{"formula": "Al2Te3", "sg": "R-3c", "case": "wavelength: 1000", "xc": "HSE06 with independent particles, at long wavelengths", "static refractive index (HSE06, independent-particle approximation)": 3.43, "long-wavelength birefringence in the independent-particle approximation with HSE06 bands": 0.061}
{"formula": "zincblende GaSb", "case": "wavelength: 589", "xc": "HSE06 with independent particles, at long wavelengths", "static refractive index (HSE06, independent-particle approximation)": 3.46, "long-wavelength birefringence in the independent-particle approximation with HSE06 bands": 0.000, "experiment": "refractive index = 3.74 (extrapolated to infinite wavelength)"}
{"formula": "Cd2SnSe4", "sg": "I-4", "case": "wavelength: 589", "xc": "HSE06 with independent particles, at long wavelengths", "static refractive index (HSE06, independent-particle approximation)": 2.56, "long-wavelength birefringence in the independent-particle approximation with HSE06 bands": 0.022}